Task: estimate the r2SCAN+rVV10 result for a Br atom (bonded to Hf, and to 2 W of the surface; one of 2 alike) of intact adsorbed HfBr4 on adsorbate-free W (110) facet (surface concentration Γ = 0.88 nm⁻²) (remark: at best metastable, as a reacted form is lower).
Answer: internuclear distance of the bromine-hafnium bond 2.70 angstrom, shortest adsorbate–surface Br–W distance 2.78 angstrom, max. Br-W bond length (adsorbate-substrate) 2.86 angstrom and z − z(top heavy atom of the adsorbate-free surface) 2.5 angstrom